DFT results

According to HSE06 hybrid DFT, interstitial In in zinc-blende InP (F-43m) (charge +2, spin 1/2, about Td symmetry, nucleus: P with 5 In at 2.62 to 2.69 Å, 2.62 Å from the atom with the most spin, mean of 4 alike) (remark: the isotropic part lacks core polarization) has a principal ³¹P hyperfine value (smallest in size) of 159 MHz, a principal ³¹P hyperfine value (middle in size) of 159 MHz and a principal ³¹P hyperfine value (largest in size) of 188 MHz.
According to HSE06 hybrid DFT, the point defect Ga_i in gallium phosphide (charge +2, spin 1/2, about Td symmetry, nucleus: P with 4 Ga at 2.34 to 2.37 Å, 5.96 Å from the atom with the most spin, mean of 12 alike) (remark: the isotropic part lacks core polarization) has a principal ³¹P hyperfine value (smallest in size) of 4.74 MHz, a principal ³¹P hyperfine value (middle in size) of 4.98 MHz and a principal ³¹P hyperfine value (largest in size) of 13.5 MHz.
At the HSE06 hybrid DFT level, the P_Si-H_i complex in sinoite (disilicon dinitride oxide) (charge +1, spin 1/2, about C1 symmetry, nucleus: P with 1 O at 1.55 Å and 3 N at 1.64 Å, part of the defect, 3.09 Å from the atom with the most spin) (remark: this charge is never the stable one; the isotropic part lacks core polarization) shows a principal ³¹P hyperfine value (smallest in size) of -0.59 MHz, a principal ³¹P hyperfine value (middle in size) of -0.88 MHz and a principal ³¹P hyperfine value (largest in size) of 2.84 MHz.
At the HSE06 hybrid DFT level, C on N's site next to P on Si's site in β-Si3N4 (P63/m) (charge +1, spin 1/2, on the N site with 3 Si at a mean 1.73 Å, about Cs symmetry, nucleus: P with 3 N at 1.66 Å and 1 C at 1.74 Å, part of the defect, 1.74 Å from the atom with the most spin) (remark: the isotropic part lacks core polarization) shows a principal ³¹P hyperfine value (smallest in size) of -81.6 MHz, a principal ³¹P hyperfine value (middle in size) of -92.7 MHz and a principal ³¹P hyperfine value (largest in size) of -99.3 MHz.